Computed values

* MoN (molybdenum mononitride) (P6₃/mmc), neutral molybdenum monovacancy, Wyckoff position 2a at (0, 0, 0), Mo-rich limit: r2SCAN meta-GGA unrelaxed formation energy -0.24 eV, change of net moment 0.0 μB
* Na₂Ba₂UO₂S₄ (P1̄), sodium monovacancy, in the growth limit that most favours this defect: r2SCAN with HSE06 band edges (remark: further charges may be stable) formation energy with Fermi level in mid gap 0.70 eV
* PrOBr (praseodymium oxide bromide) (P4/nmm), bromine monovacancy, in the growth limit that most favours this defect: r2SCAN+rVV10 with HSE06 band edges formation energy with Fermi level in mid gap -0.72 eV
* ZnGa₂S₄ (zinc gallium sulfide) (P4̄2m), zinc monovacancy: HSE06 hybrid DFT (remark: further charges may be stable) transition level above valence band (+2/0) 0.92 eV, transition level below conduction band (+2/0) 2.26 eV, transition level above valence band (0/-2) 1.56 eV, transition level below conduction band (0/-2) 1.62 eV
* bixbyite diindium trioxide (Ia3̄), carbon substitutional on oxygen next to a germanium substitutional on indium: HSE06 hybrid DFT binding energy (positive if they attract) (Fermi level at the conduction band's bottom) 1.00 eV, binding energy (positive if they attract) (between neutral defects) 1.00 eV
* Y5Ge0.75Ga2.25 (P63/mcm), random alloy: r2SCAN meta-GGA mixing energy -13.6 meV/atom, interaction parameter -0.194 eV per shared site, net spin moment 0.03 μB/atom, density 5.23 g/cm³, volume above Vegard's law -0.5 %
* Hf₂S₃ (Cc): r2SCAN meta-GGA formation energy -1.76 eV per atom
* monoclinic hafnium(IV) oxide (P2₁/c), tin substitutional on hafnium next to an yttrium substitutional on hafnium: HSE06 hybrid DFT (remark: shallow levels aren't counted) highest stable charge 1 e, lowest stable charge -3 e